DFT results

crystal & space group & system & theory & remark & result \\
\hline
Mg4Sn3 & #71 & (001)-oriented surface, film thickness 11.3 Å & vdW-DF2 & - & average DOS within approximately ±0.2 eV of the Fermi level 0.412 states/eV per atom \\
GaScInN3 & #9 & - & SOGGA11 & - & effective mass of electrons 0.31 m_e \\
Hf5Fe4Pd & #123 & (110)-oriented surface, film thickness 8.7 Å & SG4 & - & average DOS within approximately ±0.2 eV of the Fermi level 0.904 states/eV per atom \\
SrPd3CuB & #191 & - & r²SCAN & - & average DOS within approximately ±0.4 eV of the Fermi level 0.280 states/eV per atom \\
Y2Pd6P3 & #157 & Ta atom occupying an Y lattice site (TaY), sublattice concentration 1/6 & r²SCAN+SOC & doubtful: it includes the strain energy of another functional's geometry & ΔE_sub 3.70 eV \\
Sn2ZnO3 & #59 & ultrathin sheet, 2-layer stack & LDA & - & computed Eg 1.39 eV \\
CdSiP2 & I-42d & Na substituting for Cd, 1 in 8 & PBEsol & - & ΔE_sub 1.12 eV \\
SrSi2 & #166 & neutral Si vacancy (VSi) (site 1 of 2), in the silicon-rich limit, using a cell of 24 atoms & PET-MAD-S 1.6 (machine-learned potential) & - & defect formation energy 2.50 eV \\
Tl2Pb2Se3 & C2/m & (110) surface, 8.2 Å film & HISS & - & computed Eg 1.99 eV \\
alpha-SrTa2O6 & - & As atom occupying an O lattice site (AsO) (site 2 of 4), sublattice concentration 1/24 & r²SCAN+D3(BJ)-ATM & - & net spin magnetic moment per cell 1 Bohr magnetons; max. atomic spin moment ms 0.401 Bohr magnetons \\
InGaP2 & Cm & (010) surface, 8.0 Å film & PBEsol+D3(BJ) & - & IP 5.24 eV \\
Sc2Pt4AlSi & #38 & Ag atom occupying a Pt lattice site (AgPt) (next to 2 Al, 4 Pt, 4 Sc and 1 Si), sublattice concentration 1/24 & N12 & - & average DOS within approximately ±0.4 eV of the Fermi level 0.354 states/eV per atom \\